Computed values

compound  symmetry  case  method  remark  result
BaSnF4  Amm2  -  DFT-r2SCAN  -  computed bandgap energy 3.51 eV
TaMo4  R-3m  -  DFT-HSE06  without LO-TO splitting  highest optical phonon frequency at Γ 257 cm⁻¹
NiN  F-43m  on the lattice of MnN  DFT-HSE06  -  computed bandgap energy 0.00 eV
LuSi2TaO8  I-4  -  DFT-r2SCAN  -  softest optical mode frequency at q = 0 (negative if unstable) 145.3 cm⁻¹; average lattice thermal conductivity at 300 K 11.94 W/(m·K); lattice thermal conductivity perpendicular to the c axis at 300 K 13.81 W/(m·K); c-axis component of the lattice thermal conductivity tensor at 300 K 8.203 W/(m·K); mean κ_lat of the monoisotopic crystal at T = 300 K 11.96 W/(m·K)
HfSnGe2O8  Imm2  -  DFT-PBEsol  -  low-frequency dielectric constant 27.1
Li5AgCu4  Cmmm  -  revTPSS  doubtful: it includes the strain energy of another functional's geometry  enthalpy of formation 0.01 eV atom⁻¹
wurtzite ZnO  P6_3mc  -2.25% biaxial strain parallel to (10-10), zero out-of-plane strain  DFT-r2SCAN  -  avg. NN distance rNN 1.939 Å; d_min(Zn–first shell) 1.939 Å; largest Zn–ligand distance in the first coordination shell 1.951 Å
SrCa2Se3  P-3m1  -  HSE12  -  computed bandgap energy 3.30 eV
AuSn2  Pnnm  +4.5% biaxial strain parallel to (010), zero out-of-plane strain  DFT-HSE06  -  softest optical mode frequency at q = 0 (negative if unstable) 40.95 cm⁻¹
Sb2Se2ICl  C2/m  -  rVV10  -  electron band mass 0.22 m_e
Pb4ZnS4Se  R3m  -  DFT-PBEsol  -  mh* (harmonic average over directions) 0.685 m_e
EuMgZnAl  F-43m  P = 1.5 GPa  DFT-PBEsol  -  cell parameter a 6.868 Å; ρ 5.509 g/cm3; avg. NN distance rNN 2.974 Å; average Eu-site bond length (8 nearest neighbors) 2.974 Å